{"compound": "Pb4SnSeTe2S2", "space_group": "Imm2, No. 44", "method": "PBE", "remark": "doubtful: the cell and its end members may not have kept one structure", "E_mix (ref. Pb4SnSeTe4 and Pb4SnSeS4, both Imm2) [meV per atom]": 35.03}